compound & space group & functional & ΔE$_{f}$ [eV atom⁻¹] & experimental value \\
\hline
dmitryivanovite (CaAl$_{2}$O$_{4}$) & - & r2SCAN & -3.32 & formation enthalpy -2326.3 kJ/mol (298.15 K) \\
La4O5 & P-3m1 & r2SCAN & -3.40 & - \\
CaPbCu$_{2}$F$_{8}$ & P4/mcc, #124 & r2SCAN+U & -2.65 & - \\
Ti$_{3}$Nb$_{2}$Mn$_{5}$ & R$\bar{3}$m, #166 & r2SCAN & -0.07 & - \\
La$_{5}$Mn$_{3}$N$_{8}$ & Pmmm, #47 & r2SCAN & -1.22 & - \\
TaAs & I4$_{1}$md, #109 & r2SCAN & -0.64 & - \\
MgCuZn$_{3}$ & P3, #143 & r2SCAN & -0.09 & - \\
Co$_{5}$Ni$_{2}$In$_{11}$ & P1, #1 & LDA & -0.06 & - \\
Ba3B12O2 & I4/mmm & r2SCAN & -1.03 & - \\
Au$_{2}$RuO$_{6}$ & P$\bar{1}$, #2 & r2SCAN+U & -0.30 & - \\
Sc$_{2}$ZrO$_{5}$ & Cc, #9 & r2SCAN & -3.75 & - \\
Cu$_{2}$O(SeO$_{4}$) & C2/m, #12 & r2SCAN+U & -0.79 & - \\
PO$_{2}$F & P2$_{1}$2$_{1}$2$_{1}$, #19 & r2SCAN+rVV10 & -2.36 & - \\
NiTeSe$_{5}$ & P1, #1 & r2SCAN+rVV10 & -0.10 & - \\
Sc$_{2}$SiTe$_{5}$ & P4/mmm, #123 & r2SCAN+rVV10 & -0.63 & - \\
In$_{2}$SiTe$_{5}$ & Cmc2$_{1}$, #36 & r2SCAN+rVV10 & -0.27 & - \\
BiNi$_{2}$TiO$_{6}$ & R3, #146 & r2SCAN+U+rVV10 & -1.76 & - \\
CsCuS & Cmcm, #63 & r2SCAN+rVV10 & -0.89 & - \\
SiSe & C2, #5 & r2SCAN+rVV10 & -0.33 & - \\
Sc$_{2}$MnAlBi & P1, #1 & r2SCAN+rVV10 & -0.51 & - \\
BaCuO$_{2}$ & Cmcm, #63 & HSE06 & -1.71 & - \\
Bi2ZrO5 & P-4 & r2SCAN+rVV10 & -2.23 & - \\
SrRhAl & P3m1 & r2SCAN & -0.77 & - \\
V2AlAs3 & C2 & r2SCAN+rVV10 & -0.59 & - \\